amorphous Al$_{2}$O$_{3}$ with 7.2×10¹⁴ OH/cm², reaction O-H* + Ru(tmm)(CO)3 → O-Ru(CO)3(tmm·H)* (Ru(tmm)(CO)3 = tricarbonyl(trimethylenemethane)ruthenium) at a full inhibitor layer of butylphosphonic acid (bound by BuPO3H2 + OH* → PC4H10O3* + H2O; 5.4 per nm²), less one molecule per cell,, 1.11 nm² periodic slab model by rev-vdW-DF2//r2SCAN+rVV10 (remark: not checked against measurements; from a constrained structure, not a true saddle; one patch of a glass that a learned potential made; the reference layer relaxed to a lower form; the slab has a lower form) => transition-state energy (relative to the separated reactants) 7.18 eV, activation barrier (from the adsorbed state) 7.72 eV, shift of the transition-state energy by the inhibitor (inhibited less uninhibited surface, each at its best site) 6.49 eV
bare Ru(0001) surface, reaction HfCpCl3 → Hf(C5H5)Cl2* + Cl* (HfCpCl3 = trichloro(cyclopentadienyl)hafnium) at a full inhibitor layer of (dimethylamino)trimethylsilane (bound by SiMe3(NMe2) → SiC5H14N* + ½ H2; 1.9 per nm²), less one molecule per cell,, 1.57 nm² periodic slab model by rev-vdW-DF2//r2SCAN+rVV10 (remark: not checked against measurements; an unconfirmed saddle) => transition-state energy (relative to the separated reactants) -2.22 eV, activation barrier (from the adsorbed state) 0.16 eV, shift of the transition-state energy by the inhibitor (inhibited less uninhibited surface, each at its best site) 0.17 eV
amorphous HfO$_{2}$ with 6.7×10¹⁴ OH/cm², reaction [C4H9S]* + HfCp2Me2 → Me* + [C4H9S]Hf(C5H5)2Me (HfCp2Me2 = bis(cyclopentadienyl)dimethylhafnium) at a full inhibitor layer of butanethiol (bound by BuSH + OH* → C4H9S* + H2O; 3.3 per nm²), 1.19 nm² periodic slab model by HSE06-D3(BJ)//r2SCAN+rVV10 (remark: not checked against measurements; an unconfirmed saddle; one patch of a glass that a learned potential made) => transition-state energy (relative to the separated reactants) 0.45 eV, activation barrier (from the adsorbed state) 1.20 eV
amorphous Si$_{3}$N$_{4}$ surface with 4.3 NH$_{2}$ nm⁻² and 4.3 NH nm⁻², reaction RuO4 → RuO4* (in which the surface's Si-N bond parts) at a full inhibitor layer of butanoic acid (bound by nPrCOOH + NH2* → C4H7O2* + NH3; 4.3 per nm²), less one molecule per cell,, 1.16 nm² periodic slab model by rev-vdW-DF2//r2SCAN+rVV10 (remark: not checked against measurements; from a constrained structure, not a true saddle; its edge-sharing tetrahedra may be unusually reactive; one patch of a glass that a learned potential made; other bonds change too; the slab has a lower form) => transition-state energy (relative to the separated reactants) 4.18 eV, activation barrier (from the adsorbed state) 4.57 eV, shift of the transition-state energy by the inhibitor (inhibited less uninhibited surface, each at its best site) 3.85 eV
amorphous TiO2 with 4.1 OH per nm², reaction [C4H9O3P]H* + MoCl5 → [C4H9O3P]MoCl4* + HCl at a full inhibitor layer of butylphosphonic acid (bound by BuPO3H2 + OH* → PC4H10O3* + H2O; 3.4 per nm²), 1.46 nm² cell by rev-vdW-DF2//r2SCAN+rVV10 (remark: not checked against measurements; from a constrained structure, not a true saddle; one patch of a glass that a learned potential made; the products lie above the transition state) => transition-state energy (relative to the separated reactants) -0.22 eV
glassy SiO$_{2}$ of low density, reaction Si-O + H2O → Si-OH + H-O of one molecule with one Si-O bond, representative scissile bond of 1.61 Å, attacked Si center 4-fold coordinated by O, departing O 2-fold by Si with a bond angle of 146° by rev-vdW-DF2 on r2SCAN+rVV10 geometries (remark: barely checked against measurements; the glass is a bond-switching model; probably about 0.2 eV too low, to judge by coupled cluster on molecules) => transition-state energy (relative to the free gas and the empty glass) 1.13 eV, activation barrier (from the molecule's lowest state beside the bond) 1.50 eV
bare W(110), reaction AlMe2(OiPr) → AlMe(OiPr)* + Me* (AlMe2(OiPr) = isopropoxodimethylaluminium) at a full inhibitor layer of bis(dimethylamino)dimethylsilane (bound by SiMe2(NMe2)2 → SiC4H12N* + C2H6N*; 1.3 per nm²), 1.48 nm² cell by optB88-vdW//r2SCAN+rVV10 (remark: not checked against measurements; from a constrained structure, not a true saddle; the inhibitors move aside, over an unknown barrier; the top may be a constrained point on the way into the layer) => transition-state energy (relative to the separated reactants) 1.17 eV, shift of the transition-state energy by the inhibitor (inhibited less uninhibited surface, each at its best site) 3.71 eV
non-crystalline SiOCN with 11 atom % H (represented by Si$_{40}$O$_{40}$N$_{18}$C$_{10}$H$_{14}$), reaction Si-O + HF → Si-F + H-O of one molecule with one Si-O bond, Si–O scission at a site chosen as representative, 1.66 Å bond, target Si bound to 2 O, 1 N and 1 C, leaving-group O shared by 2 Si with a bridging angle of 120° by r2SCAN+rVV10 (remark: barely checked against measurements; the glass is a bond-switching model; probably about 0.2 eV too low, to judge by coupled cluster on molecules; the attacked bond doesn't fully break) => transition-state energy (relative to the free gas and the empty glass) 1.21 eV, activation barrier (from the molecule's lowest state beside the bond) 1.74 eV